Calculated properties

SevenNet-0 (machine-learned potential) predicts that Co6CuAg (space group Pmm2) has a bulk modulus of 167 GPa. PET-MAD-S 1.6 (machine-learned potential) gives Mo4Nb3Ta3W4 (space group Cmmm, no. 65) a bulk modulus of 169 GPa. r2SCAN meta-GGA predicts that K3Li4RbTe4 (space group I4mm, no. 107) has a bulk modulus of 20 GPa. DFT (PBEsol) predicts that Ga6LaNi3Pt (space group Amm2, no. 38) has a bulk modulus of 132 GPa. PET-MAD-S 1.6 (machine-learned potential) gives Sr4Ca3 (space group I4/mmm) (remark: doubtful: it relaxed to a cell whose proportions differ from the given one's by over 8%) a bulk modulus of 14 GPa. PET-OMat-S (machine-learned potential) predicts that NiSiP2 (space group P3m1) has a bulk modulus of 103 GPa. In experiments on InAs (Fm-3m), the bulk modulus is 40.6 GPa (6-coordinate, high-pressure phase). DFT-LDA predicts that rock-salt InAs (space group Fm-3m) has a bulk modulus of 76 GPa. DFT (PBEsol) gives Al3Nb2Zn (space group P6_3/mmc, no. 194) a bulk modulus of 152 GPa. In the lab, AlO3Sc (Pnma) shows a bulk modulus of 232 GPa (orthorhombic perovskite, 298 K). HSE06 hybrid DFT predicts that AlO3Sc perovskite (space group Pnma, no. 62) has a bulk modulus of 229 GPa. PET-MAD-S 1.6 (machine-learned potential) predicts that As2Au4PdSn (space group Immm, no. 71) has a bulk modulus of 107 GPa. MACE-MPA-0 (machine-learned potential) gives CrHf2Ir (space group P4/mmm, no. 123) a bulk modulus of 154 GPa. MACE-MPA-0 (machine-learned potential) predicts that CoFePt (space group I4mm, no. 107) has a bulk modulus of 197 GPa. DFT (PBEsol) predicts that BiLa6Se5 (space group C2/m, no. 12) has a bulk modulus of 72 GPa. DFT (PBEsol) predicts that Fe2HfO6Pb (space group Amm2, no. 38) (remark: not the ground state) has a bulk modulus of 62 GPa. DFT (PBEsol) gives CdSSe4TeZn5 (space group P3, no. 143) a bulk modulus of 62 GPa. PET-OMat-S (machine-learned potential) gives Au2PdZn2 (space group R-3m, no. 166) a bulk modulus of 123 GPa. DFT (PBEsol) predicts that AuIn2Pd (space group P-3m1, no. 164) has a bulk modulus of 100 GPa. MACE-MPA-0 (machine-learned potential) predicts that CoPd8 (space group I4/mmm) has a bulk modulus of 153 GPa. PET-OMat-S (machine-learned potential) gives Ca4MgIn3 (space group R-3m) a bulk modulus of 32 GPa. PET-OMAD-S (machine-learned potential) gives Cs2KRbSe5Te (space group Cm, no. 8) a bulk modulus of 15 GPa. PET-MAD-S 1.6 (machine-learned potential) predicts that Al4Pt2RhRu (space group P4mm, no. 99) has a bulk modulus of 180 GPa. DFT (PBEsol) gives Ag14CoNi (space group Cmmm, no. 65) a bulk modulus of 126 GPa. DFT (PBEsol) gives CoNi3Pt (space group R3m, no. 160) a bulk modulus of 238 GPa. r2SCAN meta-GGA gives Ir2NiSi3Ti3 (space group P-62m, no. 189) a bulk modulus of 209 GPa. PET-OMAD-S (machine-learned potential) predicts that Ca4In2Pd3Pt (space group P1, no. 1) has a bulk modulus of 66 GPa. r2SCAN meta-GGA gives InPd4BiSb2 (space group Imm2) a bulk modulus of 110 GPa. DFT (PBEsol) gives KN6Rb (space group I422, no. 97) a bulk modulus of 21 GPa. DFT (PBEsol) gives Ru2Te3 (space group R-3) a bulk modulus of 85 GPa. DFT (PBEsol) gives GaNi2Y (space group P6_3/mmc, no. 194) a bulk modulus of 104 GPa. r2SCAN meta-GGA predicts that NbPt2Si6W2 (space group Cm, no. 8) has a bulk modulus of 197 GPa. r2SCAN meta-GGA gives Cu3Ta4 (space group P6/mmm, no. 191) a bulk modulus of 200 GPa. PET-OMat-S (machine-learned potential) gives Mg3PtSi2Y3 (space group P-62m, no. 189) a bulk modulus of 77 GPa.